Simulation summary

| Compound | Symmetry | Case | Method | Remark | Result |
|---|---|---|---|---|---|
| corundum (alumina) | - | magnesium at the aluminum position adjacent to zinc at the aluminum position (Mg(Al)–Zn(Al)), charge +1, spin 3/2, about C1 symmetry | HSE06 | - | spin population summed over all Al atoms -0.05 electrons; spin population summed over all Mg atoms 0.01 electrons; spin population summed over all O atoms 2.90 electrons; spin population summed over all Zn atoms 0.15 electrons |
| bilayer of H-WSTe (S-W-Te from the bottom) on H-WSTe (Te-W-S from the bottom) midway between AbA BcB and AbA CaC stacking | - | sites lettered from the bottom, anions in capitals | rev-vdW-DF2 | not checked against measurements; sensitive to the choice of valence shells | relative stacking energy (AbA BcB set to zero) 18.73 meV per unit cell; vdW gap d_vdW (atomic plane to atomic plane) 3.062 angstrom |
| selenium-substituted monoclinic ZrO2, space group P21/c, with Se on 1.56% of anion sites | - | stress-free, Zr32O63Se cell | PBEsol | not checked against measurements | ΔE relative to the polar Pca2_1 phase -57.3 meV per formula unit |
| oxygen interstitial near the heterointerface of an amorphous ZrO2 film on amorphous SiO2 | - | 0.4 Å into the amorphous ZrO2 from interface 1, bonded to 1 O + 1 Zr at charge +2, bonded to 1 Si + 1 Zr at charge -2 | r²SCAN | one site in one model; the glass itself may hold the carrier; includes a wider rearrangement of the stack; not converged with the cell's size; the same calculation in HSE06 missed its lab check | thermodynamic transition level ε(+1/0) relative to the valence band maximum of amorphous ZrO2 0.61 eV; thermodynamic transition level ε(0/-2) relative to the valence band maximum of amorphous ZrO2 0.58 eV |
| hexagonal lanthanum oxide | - | vanadium at the lanthanum position, charge +1, spin 1/2, about Cs symmetry, nucleus: O with 1 V at 1.86 Å and 3 La at 2.56 to 2.62 Å, 1.86 Å from the atom with the most spin | HSE06 | - | principal component of A(¹⁷O) with the smallest absolute value 8.37 MHz; ¹⁷O principal hyperfine coupling constant (middle by magnitude) 9.46 MHz; ¹⁷O HFC principal value Aii (greatest in magnitude) -19.3 MHz; core contribution to the ¹⁷O Fermi contact term 4.52 MHz |
| α-cristobalite SiO2(101) surface with 2.4 OSi(CH3)3 and 2.4 OH groups per nm² | - | Ti atom (bonded to 4 Br, and to O of the surface) of intact adsorbed TiBr4, coverage 0.61 per nm² | r2SCAN ΔSCF on r2SCAN+rVV10 geometries | not checked against measurements; one of several forms of this termination; less sure, as electrons probably drifted into a level that the hole pulls down; less sure for a transition metal in a compound | Ti 2p3/2 BE shift from Ti with 4 bonded Br neighbors in TiBr4 vapor -1.50 eV; electronic relaxation part of the titanium 2p3/2 XPS shift, referenced to Ti attached to 4 Br in TiBr4 vapour -1.03 eV |
| formation of Ru(SiCl3)Cl3 from RuCl4 and SiCl2 via gas-phase insertion | - | - | collision theory for hard spheres 5 Å across | not checked against measurements; no saddle was found, and the real rate may be far lower; may be far slower at low pressure | upper bound on log10(k∞/cm³ molecule⁻¹ s⁻¹) at 100 °C -9.6; upper bound on log10(k∞/cm³ molecule⁻¹ s⁻¹) at 200 °C -9.5; upper bound on log10(k∞/cm³ molecule⁻¹ s⁻¹) at 300 °C -9.5; upper bound on log10(k∞/cm³ molecule⁻¹ s⁻¹) at 400 °C -9.5 |
| CH3CH2CH2CH(ads) on the mixed Mo–Si termination of tetragonal MoSi2(110) | - | - | r2SCAN+rVV10//rev-vdW-DF2 | the same calculation in rev-vdW-DF2 missed its lab check | ΔE_form (ref. CH4(g) and H2(g)) 2.38 eV |
| gaseous Sc(NH2)(OiPr)2 | - | name: amidodiisopropoxoscandium | binary-encounter-Bethe (BEB) theory on G0W0 levels//ωB97X-D3(BJ) | not checked against measurements | Maxwell-averaged electron ionisation rate coefficient ⟨σv⟩ at Te = 2 eV 7e-16 m³/s; Maxwell-averaged electron ionisation rate coefficient ⟨σv⟩ at Te = 3 eV 5.6e-15 m³/s; Maxwell-averaged electron ionisation rate coefficient ⟨σv⟩ at Te = 5 eV 3.7e-14 m³/s; Maxwell-averaged electron ionisation rate coefficient ⟨σv⟩ at Te = 10 eV 1.9e-13 m³/s |
| bare tetragonal SrTiO3(001), TiO2-ended | - | ordered monolayer of the carboxylic acid C7H6O2 (R-COOH → RCOO* + H*, R = phenyl, H* on a surface anion) | rev-vdW-DF2 | not checked against measurements; a small difference, which magnifies errors | differential reaction energy per molecule from 2.20 to 3.30 molecules/nm² (negative = favorable) -2.5 eV; differential reaction energy per molecule from 3.30 to 4.95 molecules/nm² (negative = favorable) -1.3 eV |
| a-InGaZnO (In:Ga:Zn = 1:4:1) | - | O atom (bonded to 3 Ga at 1.84 to 2.13 Å), defect-free, quenched sample 8 | HSE06 on r2SCAN geometries | such values missed their lab check; a learned potential made the glass | C_Q(¹⁷O) 6.20 MHz |
| orthorhombic Si2CN4 (silicon carbodiimide nitride) | Aea2, No. 41 | antimony at the carbon position (Sb(C)) | HSE06 | this method missed its lab check on levels | ZPL energy for electron capture by the 0 charge state 3.82 eV; dFC (electron capture, initial charge state 0) 0.70 eV; mean phonon energy of the q → q − 1 electron-capture transition with q = 0 93 meV; lower bound on the electron–phonon coupling strength (Huang–Rhys S) for electron capture at defect charge 0 7.5; configuration-coordinate crossing-point barrier for electron capture by the 0 charge state 3.51 eV; PL peak position for radiative electron capture by the 0 charge state 3.12 eV |